DFT-PBEsol gives Na₂Au [I4/mcm] (cell and coordinates from the r²SCAN meta-GGA) a mean Fermi velocity of 10.7 ×10⁵ m/s.
r²SCAN+rVV10 predicts that Pca2₁ Hf₀.₅Zr₀.₅O₂ with Sc on 6.25% and W on 3.12% of the cation sites (zero external stress, random alloy modelled by one Zr₁₅Hf₁₄Sc₂WO₆₄ SQS) has a mean Bader charge of Sc of 2.13 e, a mean Bader charge of Hf of 2.73 e, a mean Bader charge of Zr of 2.69 e, a mean Bader charge of W of 3.14 e and a mean Bader charge of O of -1.34 e.
r²SCAN + a Boltzmann-Landauer line model gives a polycrystalline C54 TiSi2 interconnect line with a 1 nm nonconducting liner (trench twice as deep as wide, 295 K, diffuse walls, grain length a third of the conductor's width) (remark: not checked against measurements; some of the line model's inputs missed their lab checks) a resistance per length (12 nm wide trench) of 3540 Ω/μm.
HSE06-D3(BJ)//r²SCAN+rVV10 predicts that the reaction O-H* + Ru(EtCp)(dmpd) → O-Ru(EtCp)* + Hdmpd (Ru(EtCp)(dmpd) = (2,4-dimethylpentadienyl)(ethylcyclopentadienyl)ruthenium) at a full inhibitor layer of trimethoxy(propyl)silane (bound by Si(nPr)(OMe)3 + H* → SiC5H13O2* + CH4O; 2.8 per nm²) on amorphous SiO₂ surface with an OH density of 4.1 nm⁻² (1.45 nm² periodic slab model) (remark: not checked against measurements; from a constrained structure, not a true saddle; one patch of a glass that a learned potential made; the slab has a lower form) has a transition-state energy (relative to the separated reactants) of 3.75 eV, an activation barrier (from the adsorbed state) of 4.43 eV and a shift of the transition-state energy by the inhibitor (inhibited less uninhibited surface, each at its best site) of 4.31 eV.
transition-state theory on r²SCAN+rVV10 predicts that the reaction N-H* + Hf(MeCp)2Me(OMe) → N-Hf(MeCp)2(OMe)* + CH4 (Hf(MeCp)2Me(OMe) = methoxo(methyl)bis(methylcyclopentadienyl)hafnium) on AlN(0001) with 3/4 ML NH₂ and 1/4 ML NH₃ on the top-layer Al atoms (supercell area 1.00 nm², p_gas = 10 Pa) (remark: this method missed its lab check on sticking probabilities; an approximate top, which may be no true saddle; the polar slab has an unscreened field; the saddle may be that of another motion) has a log10 of the net rate per site in s⁻¹, ignoring competing reactions (150 °C) of -18.6, a log10 of the net rate per site in s⁻¹, ignoring competing reactions (250 °C) of -15.6, a log10 of the net rate per site in s⁻¹, ignoring competing reactions (350 °C) of -13.5 and a log10 of the net rate per site in s⁻¹, ignoring competing reactions (450 °C) of -12.0.
RPBE gives the (101)[010] symmetric tilt grain boundary in θ-CuAl2 (remark: not checked against measurements; a lower structure may exist; sensitive to the k-points) a grain boundary energy of 0.214 J/m².
DFT-r2SCAN predicts that N at an interstitial site in sapphire (aluminum(III) oxide) (charge state -1) has a Bader charge of O (one atom 3.5 Å from the defect's centre) of -1.65 e and a Bader charge of Al (one atom 5.3 Å from the defect's centre) of 2.50 e.
LAK + Boltzmann transport with a constant mean free path gives TlMo6Se8 [R-3] (r2SCAN structure) (remark: the same calculation in r2SCAN missed its lab check; a component's sign depends on the scattering that is assumed) an ordinary weak-field Hall coefficient at 295 K (negative if electron-like) (field along a) of 9.81 ×10⁻¹⁰ m³/C, an ordinary weak-field Hall coefficient at 295 K (negative if electron-like) (field along c) of -0.565 ×10⁻¹⁰ m³/C and an ordinary weak-field Hall coefficient at 295 K (negative if electron-like) (averaged over directions) of 6.35 ×10⁻¹⁰ m³/C.
r²SCAN on HSE06 geometries predicts that the Sn-vacancy pair (Sn_{Hf}–V_{O}) in monoclinic hafnium(IV) oxide (charge +1, spin 1/2, on the O site with 3 Hf at a mean 2.08 Å, about C1 symmetry, nucleus: O with 3 Hf at 2.06 to 2.09 Å, 3.54 Å from the atom with the most spin) (remark: this charge is never the stable one) has a net spin on the atom (in its Voronoi cell) of 0.030 electrons.
RPBE-D3(0) on r²SCAN+rVV10 geometries predicts that a single B atom on a freestanding h-BN monolayer with one N vacancy (the relaxed defect's two sides differ, and one is called the upper) (remark: r2SCAN+rVV10 missed the one such barrier measured; changing places with one of the sheet's atoms may be far easier; partly strain, at r2SCAN+rVV10's lattice constant) has an energy relative to the free atom (at the transition state for passing through) of -5.98 eV and an energy relative to an adatom on the pristine sheet (at the transition state for passing through) of -5.42 eV.
RPBE//rev-vdW-DF2 gives the reaction Mo(CH2CHCH2)Cp(CO)2* + O* → MoCp(CO)2* + CH2CH(CH2)O* on Mo(110) (remark: only an estimate, as no saddle converged) an activation barrier from the separately adsorbed reactants of 1.36 eV.
r²SCAN+rVV10 predicts that a free-standing (01-11) film of 6 cation layers cut from hexagonal (P-3m1) La2O3 (indexed on a 3.9 × 3.9 × 6.1 Å cell, 2×1 cell, with 3 × (O replaced by NH) on each face per 55 Å² cell) (remark: not checked against measurements) has a surface energy (mean of both faces, relative to the crystal and free NH3 and H2O at 0 K) of 2.29 J/m², an energy relative to the bulk hexagonal (P-3m1) phase and free NH3 and H2O at 0 K of 653.1 meV per cation and an energy change from the bare film (per O replaced by NH, taking up NH3 and giving off H2O, negative if favorable) of 1.551 eV.
scalar-relativistic Hartree-Fock predicts that the Cl–Pt pair (neutral atoms, isolated) (lowest electronic state found, relative to the separated-atom limit) (remark: not checked against measurements) has an interaction energy (0.3 Å apart) of 7721.3 eV, an interaction energy (0.35 Å apart) of 5184.8 eV, an interaction energy (0.4 Å apart) of 3592.7 eV, an interaction energy (0.45 Å apart) of 2538.4 eV, an interaction energy (0.5 Å apart) of 1833.5 eV and an interaction energy (0.6 Å apart) of 1023.3 eV.
DFT-r2SCAN gives the Au-F pair (Au_{Si}–Fᵢ) in elemental silicon (Si) (charge state +2) (remark: such values missed their lab check; one k-point can split like atoms by about 0.3 eV; the frozen core may make Si's shifts 10 to 20% too large) an initial-state Si 2p binding-energy shift from the perfect crystal (mean over 2 atoms 4.5 Å from the defect's centre) of 0.55 eV.
scalar-relativistic r²SCAN predicts that the Sr–Cd pair (neutral atoms, isolated) (lowest-lying state found, taken as positive with the positive pole at Cd) has a dipole moment (2.2 Å apart) of -2.32 D, a dipole moment (2.4 Å apart) of -2.46 D, a dipole moment (2.6 Å apart) of -2.73 D, a dipole moment (2.8 Å apart) of 0.92 D, a dipole moment (3 Å apart) of 0.62 D and a dipole moment (3.25 Å apart) of 0.28 D.
HSE06 on r²SCAN geometries gives an O atom (bonded to 1 In, 1 Ga and 2 Zn; 2.66 Å from the defect) at interstitial H (charge -1; as H on metal; nearest metals Ga at 1.6 Å, Zn at 2.5 Å, Zn at 2.8 Å, Ga at 3.1 Å and Ga at 3.2 Å) in InGaZnO₄ (amorphous, quench rate = 270 K/ps) (remark: such values missed their lab check; a learned potential made the glass; usually not the lowest form at this charge) a quadrupole coupling C_Q of ¹⁷O of 4.05 MHz.
r²SCAN with spin–orbit coupling predicts that TaNi₃ [Pmmn] (geometry optimized at the r²SCAN level, axis convention a < c < b) has a ballistic conductance per area (across the (111) plane) of 0.517 ×10¹⁵ S/m².
r²SCAN with semicore states gives an In atom (bonded to 5 O at 2.06 to 2.24 Å) in amorphous In-Ga-O with In:Ga = 3:1 (defect-free quenched configuration #2) (remark: such values missed their lab check, which had only other elements; a learned potential made the glass) a quadrupole coupling C_Q of ¹¹⁵In of -159 MHz.
ωB97M-V/SMD//B3LYP-D4 predicts that the first transition state in the aqueous cleavage of the Si-Si bond of Si(OH)F-Si on an edge of a ten-atom cage cut from silicon and capped with H, as on a (100) face (a cluster model of silicon) by HF2⁻ (3 further explicit waters, etchant at 1 mol/L, associative path; at this point: Si-F forms) has a Si-Si Wiberg bond order (bond to the leaving group) of 0.91, an intrinsic atomic orbital charge on the central Si of 1.18 e, an intrinsic atomic orbital charge on the leaving Si of -0.01 e and a Si-F Wiberg bond order (forming bond) of 0.14.
LAK on r²SCAN geometries gives an In atom (neighbours O at 2.08, 2.09, 2.16, 2.18 and 2.25 Å; nearest metal Ga at 3.18 Å; 4.52 Å from the defect) at an O vacancy (charge +1; the missing O was bonded to 1 In, 2 Ga and 1 Zn; nearest metals Ga at 1.8 Å, In at 1.9 Å, Ga at 2.5 Å, Zn at 2.6 Å and Ga at 3.8 Å) in non-crystalline In–Ga–Zn oxide with [In]:[Ga]:[Zn] = 1:2:1 (remark: not checked against measurements; a learned potential made the glass; the isotropic part lacks core polarization; this form is never the stable one in HSE06) an isotropic ¹¹⁵In hyperfine coupling of 77.0 MHz, a principal ¹¹⁵In hyperfine value (smallest in size) of 75.0 MHz, a principal ¹¹⁵In hyperfine value (middle in size) of 75.0 MHz and a principal ¹¹⁵In hyperfine value (largest in size) of 80.0 MHz.
DD-PBE0 predicts that interstitial F in amorphous In2O3 (at a site where it rests at charge -1 as a fluoride ion, with F bonded to In at 2.12 Å, In at 2.14 Å, Fermi level at the conduction band minimum, against ½F2) (remark: a learned potential made the glass; not checked against measurements; one site in one model; includes a lasting rearrangement of the glass) has a formation energy (charge -1) of -2.81 eV.
G0W0@r²SCAN + r²SCAN relaxation energies predicts that O-site Se in C-type yttrium sesquioxide (remark: an unsure finite-size correction; the carriers may be the host's own; a charge may not be stable; the host's gap may be too narrow; not converged with the cell's size; not checked against measurements) has a transition level above valence band (+6/+4) of 0.55 eV.
DFT-r2SCAN predicts that an O atom (of a hydroxyl; neighbours Ga at 1.86 Å (which has 4 O), In at 2.11 Å (5 O); H at 0.994 Å; 0.99 Å from the defect) at interstitial H (charge -1; as a hydroxyl; nearest metals Ga at 2.4 Å, In at 2.4 Å, Ga at 2.6 Å, Ga at 2.7 Å and Ga at 3.3 Å) in non-crystalline In–Ga–Zn oxide with [In]:[Ga]:[Zn] = 1:4:1 (remark: such values missed their lab check; a learned potential made the glass; metals trap two of the electrons, and in HSE06 such forms are almost never as stable as charge +1; includes a lasting rearrangement of the glass) has a quadrupole coupling C_Q of ¹⁷O of 5.83 MHz and a field-gradient asymmetry η of 0.54.
r²SCAN+rVV10//rev-vdW-DF2 predicts that the reaction RhO(cod)* → Rh(cod)* + O* on Rh(211) (cod: 1,5-cyclooctadiene) (remark: this method puts whole depositions too far uphill; the slab's lower magnetic state isn't used) has a reaction energy (each species adsorbed separately) of -0.39 eV.